r2SCAN meta-GGA predicts that the 121Sb nuclear gamma resonance (NGR) spectrum of monoclinic Na2Sb2(C2O4)F6 in C2/c, No. 15 has a δ(Sb) relative to InSb of -6.45 mm/s, a quadrupole coupling eQV_zz at the Sb site of 13.57 mm/s, an antimony electric field gradient (V_zz) of -31.0 ×10²¹ V/m² and an EFG asymmetry parameter η at the Sb site of 0.14. r2SCAN meta-GGA gives the 121Sb nuclear gamma resonance (NGR) spectrum of cubic Mn2TiSb in Fm-3m, No. 225 a δ(Sb) relative to InSb of 3.27 mm/s and a quadrupole coupling eQV_zz at the Sb site of 0.00 mm/s. r2SCAN meta-GGA gives the 121Sb nuclear gamma resonance (NGR) spectrum of orthorhombic PtCuSb in Cmce, No. 64 a δ(Sb) relative to InSb of -0.42 mm/s, a quadrupole coupling eQV_zz at the Sb site of -3.57 mm/s, an antimony electric field gradient (V_zz) of 8.14 ×10²¹ V/m² and an EFG asymmetry parameter η at the Sb site of 0.72. r2SCAN meta-GGA gives the 121Sb nuclear gamma resonance (NGR) spectrum of trigonal BiPdSbO6 in P312, No. 149 a δ(Sb) relative to InSb of 7.20 mm/s, a quadrupole coupling eQV_zz at the Sb site of -2.36 mm/s, an antimony electric field gradient (V_zz) of 5.38 ×10²¹ V/m² and an EFG asymmetry parameter η at the Sb site of 0.00.